Calculated properties

[r²SCAN] Ga5 Rh6 Zr1 (space group #65): first-neighbor distance r(Rh–Ga) = 2.57 Å, first-neighbor distance r(Zr–Rh) = 2.71 Å
[r²SCAN+rVV10] Cl4 F1 Pu1 (space group #87): first-neighbor distance r(Pu–F) = 2.22 Å, first-neighbor distance r(Pu–Cl) = 2.46 Å
[r²SCAN] As4 Mg3 Zn2 (space group #12): first-neighbor distance r(Zn–As) = 2.46 Å, first-neighbor distance r(Mg–As) = 2.65 Å
[r²SCAN] Ag1 La1 Mg1 (space group #189): first-neighbor distance r(Mg–Ag) = 2.86 Å, first-neighbor distance r(La–Ag) = 3.22 Å
[r²SCAN] Ca2Ni3CuSi4 (space group P-4m2): first-neighbor distance r(Ni–Si) = 2.32 Å, first-neighbor distance r(Cu–Si) = 2.35 Å, first-neighbor distance r(Ca–Si) = 3.04 Å
[r²SCAN] C1 Sb1 Sn1 Y4 (space group #63): first-neighbor distance r(Y–C) = 2.40 Å, first-neighbor distance r(Y–Sn) = 3.14 Å, first-neighbor distance r(Y–Sb) = 3.16 Å
[r²SCAN] Hf1 Mn1 Nb1 (space group #107): first-neighbor distance r(Nb–Mn) = 2.62 Å, first-neighbor distance r(Hf–Mn) = 2.76 Å
[r²SCAN+rVV10] Al1 Se6 Sn4 (space group #1): first-neighbor distance r(Al–Se) = 2.35 Å, first-neighbor distance r(Sn–Se) = 2.53 Å
[r²SCAN] Ca1 Sn6 Sr2 (space group #12): first-neighbor distance r(Sn–Sn) = 2.91 Å, first-neighbor distance r(Ca–Sn) = 3.17 Å, first-neighbor distance r(Sr–Sn) = 3.52 Å
[r²SCAN] parkerite-type Pd3Bi2Se2: first-neighbor distance r(Pd–Se) = 2.46 Å, first-neighbor distance r(Pd–Bi) = 2.79 Å
[r²SCAN] Gd3Ru2Ge3 (space group Cmcm): first-neighbor distance r(Ru–Ge) = 2.44 Å, first-neighbor distance r(Gd–Ge) = 2.96 Å
[r²SCAN] Ge3 La2 Pt1 Zn4 (space group #115): first-neighbor distance r(Zn–Ge) = 2.47 Å, first-neighbor distance r(Pt–Zn) = 2.54 Å, first-neighbor distance r(La–Zn) = 3.27 Å
[r²SCAN+U] MgIn2CrF6 (space group I4/mmm): first-neighbor distance r(Cr–F) = 1.98 Å, first-neighbor distance r(Mg–F) = 2.00 Å, first-neighbor distance r(In–F) = 2.91 Å
[r²SCAN] Cu1 La3 Pd3 (space group #12): first-neighbor distance r(Pd–Cu) = 2.51 Å, first-neighbor distance r(Pd–Pd) = 2.71 Å, first-neighbor distance r(La–Cu) = 3.04 Å, first-neighbor distance r(La–Pd) = 3.07 Å
[r²SCAN] Ga6 Pd1 Rh5 (space group #71): first-neighbor distance r(Rh–Ga) = 2.58 Å, first-neighbor distance r(Pd–Ga) = 2.62 Å
[r²SCAN] Al1 Ni2 Sc6 (space group #71): first-neighbor distance r(Ni–Ni) = 2.33 Å, first-neighbor distance r(Sc–Ni) = 2.53 Å, first-neighbor distance r(Sc–Al) = 2.83 Å
[r²SCAN] Ga6 Mg1 Ni1 (space group #166): first-neighbor distance r(Ni–Ga) = 2.32 Å, first-neighbor distance r(Mg–Ga) = 2.82 Å
[r²SCAN+U] F6 Li1 Ni1 Pd1 (space group #102): first-neighbor distance r(Ni–F) = 1.97 Å, first-neighbor distance r(Li–F) = 1.98 Å, first-neighbor distance r(Pd–F) = 1.98 Å
[r²SCAN] La3 Pd4 Pt2 Si6 (space group #99): first-neighbor distance r(Pd–Si) = 2.46 Å, first-neighbor distance r(Pt–Si) = 2.46 Å, first-neighbor distance r(La–Si) = 3.24 Å
[r²SCAN] B2 Hf1 Ta1 (space group #38): first-neighbor distance r(B–B) = 1.87 Å, first-neighbor distance r(Ta–B) = 2.42 Å, first-neighbor distance r(Hf–B) = 2.47 Å
[r²SCAN] NiCm6Si2S14 (space group P3): first-neighbor distance r(Si–S) = 2.09 Å, first-neighbor distance r(Ni–S) = 2.51 Å, Cm–S nearest-neighbor distance = 2.76 Å
[r²SCAN] Al1 Ba1 Ir1 (space group #62): first-neighbor distance r(Ir–Al) = 2.45 Å, first-neighbor distance r(Ba–Ir) = 3.30 Å
[r²SCAN+U] Br8 Na2 Np1 Sr1 (space group #10): first-neighbor distance r(Np–Br) = 2.77 Å, first-neighbor distance r(Na–Br) = 2.85 Å, first-neighbor distance r(Sr–Br) = 2.93 Å
[r²SCAN] Ni3Cu2Zn2 (space group C2/m): first-neighbor distance r(Ni–Zn) = 2.46 Å, first-neighbor distance r(Ni–Ni) = 2.48 Å, first-neighbor distance r(Cu–Zn) = 2.52 Å
[r²SCAN+rVV10] Cl5 H8 N1 (space group #88): first-neighbor distance r(N–H) = 1.03 Å, first-neighbor distance r(H–Cl) = 1.35 Å
[r²SCAN+rVV10] Bi4 Mn1 Se7 (space group #12): first-neighbor distance r(Mn–Se) = 2.58 Å, first-neighbor distance r(Bi–Se) = 2.75 Å
[r²SCAN+rVV10] As1 Li1 Pb1 (space group #166): first-neighbor distance r(Li–As) = 2.63 Å, first-neighbor distance r(Pb–As) = 2.87 Å
[r²SCAN] Cu2NiPS4 (space group I-4): first-neighbor distance r(P–S) = 2.11 Å, first-neighbor distance r(Ni–S) = 2.22 Å, first-neighbor distance r(Cu–S) = 2.28 Å
[r²SCAN+rVV10] Ba2SiSe4 (space group Ama2): first-neighbor distance r(Si–Se) = 2.28 Å, first-neighbor distance r(Ba–Se) = 3.11 Å
[r²SCAN+U] NiMnP2O7 (space group C2): first-neighbor distance r(P–O) = 1.51 Å, first-neighbor distance r(Ni–O) = 2.06 Å, first-neighbor distance r(Mn–O) = 2.12 Å
[r²SCAN+rVV10] Cs1 Ge1 I6 Pr1 (space group #149): first-neighbor distance r(Ge–I) = 3.01 Å, first-neighbor distance r(Pr–I) = 3.14 Å, first-neighbor distance r(Cs–I) = 3.75 Å
[r²SCAN+U] F6 Mg1 Mn1 Tl2 (space group #225): first-neighbor distance r(Mg–F) = 2.01 Å, first-neighbor distance r(Mn–F) = 2.14 Å, first-neighbor distance r(Tl–F) = 2.94 Å